{"compound": "isolated Cd⁰–Xe⁰ atom pair", "system": "lowest-energy state found, zero impact parameter, as a function of c.m. collision energy", "method": "scalar-relativistic r2SCAN", "remark": "not checked against measurements", "classical turning point at 1 eV [Å]": 2.688, "classical turning point at 3 eV [Å]": 2.306, "classical turning point at 10 eV [Å]": 1.911, "classical turning point at 30 eV [Å]": 1.582, "classical turning point at 100 eV [Å]": 1.258, "classical turning point at 300 eV [Å]": 1.000}
{"compound": "isolated Ca⁰–Sb⁰ atom pair", "system": "lowest-energy state found, zero impact parameter, as a function of c.m. collision energy", "method": "scalar-relativistic PBE0", "remark": "not checked against measurements", "classical turning point at 1 eV [Å]": 2.211, "classical turning point at 3 eV [Å]": 2.032, "classical turning point at 10 eV [Å]": 1.751, "classical turning point at 30 eV [Å]": 1.459, "classical turning point at 100 eV [Å]": 1.142, "classical turning point at 300 eV [Å]": 0.855}
{"compound": "an isolated pair of neutral Cs and Os atoms", "system": "lowest electronic state found, head-on collision, by centre-of-mass energy", "method": "scalar-relativistic CCSD(T)", "remark": "not checked against measurements; less sure, as one determinant describes the pair poorly", "classical turning point at 300 eV [Å]": 1.025}
{"compound": "isolated Ru⁰–W⁰ atom pair", "system": "lowest-energy state found, zero impact parameter, as a function of c.m. collision energy", "method": "scalar-relativistic CCSD(T)", "remark": "not checked against measurements; lacks spin-orbit coupling, which matters here", "classical turning point at 1 eV [Å]": 1.648, "classical turning point at 3 eV [Å]": 1.604, "classical turning point at 10 eV [Å]": 1.505, "classical turning point at 30 eV [Å]": 1.358}
{"compound": "isolated H⁰–Zr⁰ atom pair", "system": "lowest-energy state found, zero impact parameter, as a function of c.m. collision energy", "method": "scalar-relativistic MP2", "remark": "not checked against measurements", "classical turning point at 1 eV [Å]": 1.253, "classical turning point at 3 eV [Å]": 1.154, "classical turning point at 10 eV [Å]": 0.965, "classical turning point at 30 eV [Å]": 0.749, "classical turning point at 100 eV [Å]": 0.520, "classical turning point at 300 eV [Å]": 0.3303}
{"compound": "isolated Co⁰–Rh⁰ atom pair", "system": "lowest-energy state found, zero impact parameter, as a function of c.m. collision energy", "method": "scalar-relativistic Hartree-Fock", "remark": "not checked against measurements", "classical turning point at 3000 eV [Å]": 0.4282}
{"compound": "an isolated pair of neutral O and Fe atoms", "system": "lowest electronic state found, head-on collision, by centre-of-mass energy", "method": "scalar-relativistic MP2", "remark": "not checked against measurements", "classical turning point at 30 eV [Å]": 0.919, "classical turning point at 100 eV [Å]": 0.717, "classical turning point at 300 eV [Å]": 0.547, "classical turning point at 1000 eV [Å]": 0.3756, "classical turning point at 3000 eV [Å]": 0.2335}
{"compound": "isolated F⁰–Al⁰ atom pair", "system": "lowest-energy state found, zero impact parameter, as a function of c.m. collision energy", "method": "scalar-relativistic LDA", "remark": "not checked against measurements", "classical turning point at 1000 eV [Å]": 0.3219, "classical turning point at 3000 eV [Å]": 0.1914}
{"compound": "an isolated pair of neutral Ni and In atoms", "system": "lowest electronic state found, head-on collision, by centre-of-mass energy", "method": "scalar-relativistic LDA", "remark": "not checked against measurements", "classical turning point at 1 eV [Å]": 1.760, "classical turning point at 3 eV [Å]": 1.685, "classical turning point at 10 eV [Å]": 1.533, "classical turning point at 30 eV [Å]": 1.337, "classical turning point at 100 eV [Å]": 1.088, "classical turning point at 300 eV [Å]": 0.848}
{"compound": "isolated K⁰–Ca⁰ atom pair", "system": "lowest-energy state found, zero impact parameter, as a function of c.m. collision energy", "method": "scalar-relativistic LDA", "remark": "not checked against measurements", "classical turning point at 1 eV [Å]": 2.616, "classical turning point at 3 eV [Å]": 2.090, "classical turning point at 10 eV [Å]": 1.662, "classical turning point at 30 eV [Å]": 1.326, "classical turning point at 100 eV [Å]": 0.972, "classical turning point at 300 eV [Å]": 0.723}
{"compound": "isolated Te⁰–La⁰ atom pair", "system": "lowest-energy state found, zero impact parameter, as a function of c.m. collision energy", "method": "scalar-relativistic MP2", "remark": "not checked against measurements", "classical turning point at 1 eV [Å]": 2.118, "classical turning point at 3 eV [Å]": 2.052, "classical turning point at 100 eV [Å]": 1.326, "classical turning point at 300 eV [Å]": 1.026, "classical turning point at 1000 eV [Å]": 0.748, "classical turning point at 3000 eV [Å]": 0.537}
{"compound": "isolated K⁰–I⁰ atom pair", "system": "lowest-energy state found, zero impact parameter, as a function of c.m. collision energy", "method": "scalar-relativistic r2SCAN", "remark": "not checked against measurements", "classical turning point at 1 eV [Å]": 2.149, "classical turning point at 3 eV [Å]": 2.045, "classical turning point at 10 eV [Å]": 1.817, "classical turning point at 30 eV [Å]": 1.511, "classical turning point at 100 eV [Å]": 1.170, "classical turning point at 300 eV [Å]": 0.869}
{"compound": "isolated N⁰–Ar⁰ atom pair", "system": "lowest-energy state found, zero impact parameter, as a function of c.m. collision energy", "method": "scalar-relativistic PBE0", "remark": "not checked against measurements", "classical turning point at 1000 eV [Å]": 0.3288, "classical turning point at 3000 eV [Å]": 0.1978}
{"compound": "isolated Be⁰–Au⁰ atom pair", "system": "lowest-energy state found, zero impact parameter, as a function of c.m. collision energy", "method": "scalar-relativistic Hartree-Fock", "remark": "not checked against measurements", "classical turning point at 1 eV [Å]": 1.630, "classical turning point at 3 eV [Å]": 1.510, "classical turning point at 10 eV [Å]": 1.300, "classical turning point at 30 eV [Å]": 1.071, "classical turning point at 100 eV [Å]": 0.821, "classical turning point at 300 eV [Å]": 0.597}
{"compound": "isolated V⁰–Zn⁰ atom pair", "system": "lowest-energy state found, zero impact parameter, as a function of c.m. collision energy", "method": "scalar-relativistic r2SCAN", "remark": "not checked against measurements; r2SCAN's free V atom has a configuration that isn't the lowest in CCSD(T)", "classical turning point at 1 eV [Å]": 1.991, "classical turning point at 3 eV [Å]": 1.798, "classical turning point at 10 eV [Å]": 1.509, "classical turning point at 30 eV [Å]": 1.240, "classical turning point at 100 eV [Å]": 0.967}
{"compound": "an isolated pair of neutral Ge and Rh atoms", "system": "lowest electronic state found, head-on collision, by centre-of-mass energy", "method": "scalar-relativistic ωB97M-V", "remark": "not checked against measurements", "classical turning point at 1000 eV [Å]": 0.623, "classical turning point at 3000 eV [Å]": 0.4513}
{"compound": "isolated K⁰–Ge⁰ atom pair", "system": "lowest-energy state found, zero impact parameter, as a function of c.m. collision energy", "method": "scalar-relativistic CCSD(T)", "remark": "not checked against measurements", "classical turning point at 1 eV [Å]": 2.189, "classical turning point at 3 eV [Å]": 1.980, "classical turning point at 10 eV [Å]": 1.625, "classical turning point at 30 eV [Å]": 1.322, "classical turning point at 100 eV [Å]": 1.015, "classical turning point at 300 eV [Å]": 0.746}
{"compound": "isolated H⁰–Ni⁰ atom pair", "system": "lowest-energy state found, zero impact parameter, as a function of c.m. collision energy", "method": "scalar-relativistic r2SCAN", "remark": "not checked against measurements", "classical turning point at 1000 eV [Å]": 0.1566, "classical turning point at 3000 eV [Å]": 0.0781}
{"compound": "isolated Se⁰–Mo⁰ atom pair", "system": "lowest-energy state found, zero impact parameter, as a function of c.m. collision energy", "method": "scalar-relativistic MP2", "remark": "not checked against measurements", "classical turning point at 3000 eV [Å]": 0.4517}
{"compound": "isolated Ca⁰–Hf⁰ atom pair", "system": "lowest-energy state found, zero impact parameter, as a function of c.m. collision energy", "method": "scalar-relativistic MP2", "remark": "not checked against measurements", "classical turning point at 300 eV [Å]": 0.835, "classical turning point at 1000 eV [Å]": 0.604}
{"compound": "isolated Mg⁰–Ba⁰ atom pair", "system": "lowest-energy state found, zero impact parameter, as a function of c.m. collision energy", "method": "scalar-relativistic Hartree-Fock", "remark": "not checked against measurements", "classical turning point at 1 eV [Å]": 2.906, "classical turning point at 3 eV [Å]": 2.389, "classical turning point at 10 eV [Å]": 1.849, "classical turning point at 30 eV [Å]": 1.470, "classical turning point at 100 eV [Å]": 1.075, "classical turning point at 300 eV [Å]": 0.791}
{"compound": "isolated He⁰–Nb⁰ atom pair", "system": "lowest-energy state found, zero impact parameter, as a function of c.m. collision energy", "method": "scalar-relativistic Hartree-Fock", "remark": "not checked against measurements", "classical turning point at 1000 eV [Å]": 0.2595, "classical turning point at 3000 eV [Å]": 0.1461}
{"compound": "isolated Rb⁰–Au⁰ atom pair", "system": "lowest-energy state found, zero impact parameter, as a function of c.m. collision energy", "method": "scalar-relativistic Hartree-Fock", "remark": "not checked against measurements", "classical turning point at 1000 eV [Å]": 0.714, "classical turning point at 3000 eV [Å]": 0.521}
{"compound": "an isolated pair of neutral F and Cu atoms", "system": "lowest electronic state found, head-on collision, by centre-of-mass energy", "method": "scalar-relativistic PBE0", "remark": "not checked against measurements", "classical turning point at 1000 eV [Å]": 0.3984, "classical turning point at 3000 eV [Å]": 0.2561}